Simulation summary

Within r2SCAN+U, Cs1 Ni1 O8 Se2 (R-3) is found to have a size of the Ni NMR quadrupolar coupling C_Q of 23.1 MHz, a maximum nickel nuclear quadrupole resonance (NQR) frequency of 11.6 MHz, a principal EFG component V_zz at the Se site of -6.03 ×10²¹ V/m² and a η_Q(Se) of 0.70. Within r2SCAN meta-GGA, Au1 Hf2 Mo1 (P4/mmm) is found to have a bare Drude plasma energy of 4.90 eV, a minimum unscreened plasma energy over polarizations of 4.72 eV, a position of the lowest plasmon resonance of 13.98 eV, an absorptance averaged over the solar spectrum in the opaque limit of 44 %, a luminous transmittance of a 10 nm thick film of 26 % and a hyperbolic bandwidth of 0.00 eV. Within r2SCAN meta-GGA, ordered Mg1.5Zn4.5Cu (Immm) is found to have a PDOS(E_F) of copper 3d orbitals per eV per atom of Cu of 0.064 and a PDOS(E_F) of zinc 3d orbitals per eV per atom of Zn of 0.005. F1 O1 P1 (Pna2_1) was studied in r2SCAN+rVV10 shifted to the HSE06 gap, where its n_∞ equals 1.63, its ε_inf equals 2.67, its RI at 589 nm equals 1.66, its optical anisotropy Δn in the long-wavelength limit equals 0.110, its refractive-index anisotropy at 589 nm equals 0.127 and its Abbe number V_d equals 33. Within r2SCAN+rVV10, Hg3Te2IBr (C2/m) is found to have a 5d-projected electron count per Hg site in the occupied bands of 9.9, a barycentre of the filled part of the Hg 5d band referenced to the valence band edge E_v of -6.30 eV, a 5s-projected electron count per Te site in the occupied bands of 1.9, a barycentre of the filled part of the Te 5s band referenced to the valence band edge E_v of -10.93 eV, a 5p-projected electron count per Te site in the occupied bands of 4.5 and a barycentre of the filled part of the Te 5p band referenced to the valence band edge E_v of -2.23 eV. AmCm(PO4)2 (I-4m2) was studied in r2SCAN meta-GGA, where its hole effective mass in the ab plane equals 13 m_e and its hole effective mass along the c axis equals 20 m_e. Within r2SCAN meta-GGA, Mg5 Zr3 (P4/mmm) is found to have an optical dielectric constant (real part, 633 nm) of -29 and an imaginary dielectric function ε_2(633 nm) of 23. Sn5TeSe5 (C2/m) was studied in r2SCAN+rVV10, where its bare plasma frequency ω_pl equals 2.95 eV, its RMS Fermi velocity equals 4.76 ×10⁵ m/s, its figure of merit ρ_0λ equals 29.8 ×10⁻¹⁶ Ω m², its minimum unscreened plasma frequency equals 2.27 eV, its highest plasma frequency ω_p in any direction equals 3.45 eV and its ρ_0λ along the best axis equals 23.5 ×10⁻¹⁶ Ω m². Cs1 Mg3 P3 Zn1 (Pmm2) was studied in r2SCAN meta-GGA, where its formation energy equals -0.72 eV per atom. Within r2SCAN meta-GGA, Al1 Pd4 Zn1 Zr2 (P-3m1) is found to have a shortest Pd–Al bond length of 2.58 Å, a shortest Pd–Zn bond length of 2.58 Å and a shortest Zr–Pd bond length of 2.84 Å. Within r2SCAN meta-GGA, the Mössbauer hyperfine parameters of 119Sn in Rh5 Sn2 Y1 (Immm) is found to have an isomer shift (IS) at the Sn site relative to CaSnO3 or SnO2 of 1.69 mm/s, a nuclear quadrupole splitting of Sn of 1.12 mm/s, a principal EFG component V_zz at the Sn site of -12.9 ×10²¹ V/m² and a η_Q(Sn) of 0.56. Within r2SCAN meta-GGA, In3 Ni1 Pt2 Y3 (P-62m) is found to have a principal EFG component V_zz at the Y site of 4.33 ×10²¹ V/m², a η_Q(Y) of 0.21, a principal EFG component V_zz at the Ni site of 3.61 ×10²¹ V/m², a η_Q(Ni) of 0.00, a size of the Ni NMR quadrupolar coupling C_Q of 14.1 MHz and a maximum nickel nuclear quadrupole resonance (NQR) frequency of 7.07 MHz. Within r2SCAN meta-GGA, Ru1 Sr1 Zn3 (Pm-3m) is found to have an absorption cross section per unit volume of a small sphere in water from 400 to 700 nm of 23 μm²/μm³ and an absorption cross section per unit volume of a small sphere in water from 700 to 1350 nm of 17 μm²/μm³. Within r2SCAN meta-GGA, B4 Fe3 Mn1 (Pmm2) (remark: metallic, and in good metals electrons carry most of the heat) is found to have a PBEsol Wiedemann-Franz electronic thermal conductivity κ_el at room temperature of 20 W/mK, a K/μ of 1.34, a longitudinal wave velocity of 8.46 km/s, a transverse speed of sound of 5.17 km/s, a mean sound velocity v_m of 5.71 km/s, a Debye temperature of 843 K and a minimum lattice thermal conductivity κ_min of 2.6 W/mK. Within r2SCAN shifted to the HSE06 gap+SOC, Bi1 K2 Rb4 Sb1 (P-6m2) is found to have a n_o(589 nm) of 2.56 and a refractive index along the c axis at 589 nm of 2.70. Within HSE06 hybrid DFT, C18H14Cl2OTi (P-1) is found to have a calculated E_g of 3.23 eV.